Simulation summary

crystal  functional  remark  thermochemical threshold at 0 K [eV]
electron-impact ion-pair formation from gas-phase CH2ClI giving CH2I⁺ and Cl⁻  r2SCAN-D4//ωB97X-D3(BJ)  not checked against measurements  8.16
the gas-phase dissociative ionization e⁻ + SiMe(NMe2)3 → SiMe(NMe2)2⁺ + NMe2 + 2 e⁻  B2GP-PLYP-D3(BJ)//ωB97X-D3(BJ)  not checked against measurements  9.21
gas-phase dissociative ionization e⁻ + GeH2Ph → GeHPh⁺ + H + 2 e⁻  r2SCAN-D4//ωB97X-D3(BJ)  not checked against measurements  10.28
dissociative (e,2e) reaction of gas-phase MoOCl4 leading to neutral MoOCl3 and the Cl⁺ ion  CCSD(T)//ωB97X-D3(BJ)  not checked against measurements; some of this molecule's thresholds have a large triples correction  14.93